GaRh2V (100) surface (I4/mmm), slab thickness = 3.9 Å / PBEsol / work function: 4.72 eV
K2Po (111) surface (Fm-3m), slab thickness = 14.3 Å / r2SCAN / electron affinity: 1.50 eV
MnZnSiO5 (P-1), Re_Mn defect (site 1 of 2), on 1 of 4 sublattice sites / r2SCAN (remark: not the ground state) / lattice constant a: 5.134 Å / lattice constant b: 5.449 Å / lattice constant c: 7.035 Å / mean distance from the doped site to its 6 nearest neighbours: 1.928 Å / change in volume per atom: 5.376 %
L12 PtFe3, Ni_Fe defect, on 1 of 24 sublattice sites / r2SCAN (remark: doubtful: the cells may differ in a second way, such as a distortion that only some of them made, so their differences needn't come from the stated change) / density of states within about 0.4 eV of the Fermi level: 0.730 states/eV per atom / spin polarisation near the Fermi level: -70.20 % / largest spin moment on one atom: 3.170 μB
K2Mg2AsBi (P4mm) / PET-OMat-S (machine-learned potential) / bulk modulus: 22 GPa
YAgS2 (C2), (100) surface, 6.6 Å film / r2SCAN / surface energy: 0.57 J/m²
Al12Sr (I4/mmm), v_Sr^0 defect, 52-atom supercell, Al-rich conditions / LDA (remark: doubtful: it includes the strain energy of another functional's geometry) / defect formation energy: 1.85 eV
Re2SSeTe2 (P-1), atomically thin sheet, number of layers: 1 / HISS / theoretical smallest direct gap: 1.815 eV / hole mass (harmonic mean over directions): 2.123 m_e